DFT results

Within r²SCAN-L, Sc₂CrC₂ (space group C2/m, #12) is found to have a density of electronic states g(E) within roughly 0.4 eV on either side of the Fermi level of 0.603 states/eV per atom. Within r²SCAN, Ba4Au3Zn (space group Pmm2) is found to have a density of electronic states g(E) within roughly 0.4 eV on either side of the Fermi level of 0.755 states/eV per atom. Within GGA-PBEsol, N_O in La₄O (space group R3̄m, #166) (1/7 substitution) is found to have a density of electronic states g(E) within roughly 0.4 eV on either side of the Fermi level of 1.079 states/eV per atom. Within GAM, Pb_Mg in MgSc₂Ni (space group P4/mmm, #123) (1/8 substitution) is found to have a density of electronic states g(E) within roughly 0.4 eV on either side of the Fermi level of 0.853 states/eV per atom.